PBE gives trigonal Mg2Hf7Os3Rh6 (space group P-3m1) a density ρ of 13.54 g cm⁻³, a ΔE vs. competing phases of 13 meV atom⁻¹, a crystal binding energy relative to isolated atoms of 6.74 eV per atom and a density of states at the Fermi energy of 0.60 per eV per atom. r2SCAN+U+rVV10 predicts that trigonal LiMnRuCl6 (space group P312) has a density ρ of 3.31 g cm⁻³ and a ΔE vs. competing phases of 30 meV atom⁻¹. r2SCAN+rVV10 gives monoclinic CuHgPS4 (space group Pc) a density ρ of 4.98 g cm⁻³, a ΔE vs. competing phases of -6 meV atom⁻¹ and a crystal binding energy relative to isolated atoms of 3.27 eV per atom. r2SCAN gives trigonal PON (phosphoryl nitride) (space group P32) a density ρ of 3.02 g cm⁻³ and a crystal binding energy relative to isolated atoms of 4.93 eV per atom. PBE predicts that hexagonal CaNi2Si (space group P63/mmc) has a density ρ of 4.51 g cm⁻³, a ΔE vs. competing phases of -45 meV atom⁻¹, a crystal binding energy relative to isolated atoms of 4.54 eV per atom and a density of states at the Fermi energy of 0.59 per eV per atom. r2SCAN gives cubic HfFeSb (space group F-43m) a density ρ of 10.30 g cm⁻³, a ΔE vs. competing phases of 82 meV atom⁻¹, a crystal binding energy relative to isolated atoms of 4.86 eV per atom and a density of states at the Fermi energy of 0.39 per eV per atom. PBE gives cubic ZrAg2Zn (space group Fm-3m) a density ρ of 8.55 g cm⁻³, a crystal binding energy relative to isolated atoms of 3.19 eV per atom and a density of states at the Fermi energy of 0.38 per eV per atom. r2SCAN+U gives cubic CsMnVO4 (space group F-43m) a density ρ of 3.22 g cm⁻³ and a ΔE vs. competing phases of 37 meV atom⁻¹. r2SCAN+rVV10 predicts that tetragonal Ba3In2O5Cl2 (space group I4/mmm) has a density ρ of 5.88 g cm⁻³, a ΔE vs. competing phases of -8 meV atom⁻¹ and a crystal binding energy relative to isolated atoms of 5.00 eV per atom. r2SCAN predicts that orthorhombic ordered Na0.25Li0.75N (space group Cmmm) has a density ρ of 1.92 g cm⁻³, a ΔE vs. competing phases of 30 meV atom⁻¹, a crystal binding energy relative to isolated atoms of 3.40 eV per atom and a density of states at the Fermi energy of 0.20 per eV per atom. PBE gives monoclinic Na2CO2I2 (space group C2/m) a density ρ of 2.30 g cm⁻³, a ΔE vs. competing phases of 29 meV atom⁻¹ and a crystal binding energy relative to isolated atoms of 3.98 eV per atom. PBE predicts that rhombohedral ordered RbBr0.5Cl0.5 (space group R-3m) has a density ρ of 2.95 g cm⁻³, a ΔE vs. competing phases of 3 meV atom⁻¹ and a crystal binding energy relative to isolated atoms of 2.96 eV per atom. vdW-DF-cx gives tetragonal copper monoiodide a density ρ of 6.19 g cm⁻³ and a ΔE vs. competing phases of 23 meV atom⁻¹. Experimentally, CuI (marshite, F-43m) has a density of 5.67 g/cm³. r2SCAN predicts that tetragonal Ca4MnS5 (space group P4/nmm) has a density ρ of 2.71 g cm⁻³, a ΔE vs. competing phases of 54 meV atom⁻¹ and a crystal binding energy relative to isolated atoms of 4.77 eV per atom. r2SCAN gives tetragonal ordered Ga0.8Al0.2As (space group I-4m2) a density ρ of 4.96 g cm⁻³, a ΔE vs. competing phases of 1 meV atom⁻¹ and a crystal binding energy relative to isolated atoms of 3.42 eV per atom. r2SCAN predicts that rhombohedral Sr2Gd2O5 (space group R-3m) has a density ρ of 6.75 g cm⁻³, a ΔE vs. competing phases of 18 meV atom⁻¹ and a crystal binding energy relative to isolated atoms of 6.24 eV per atom.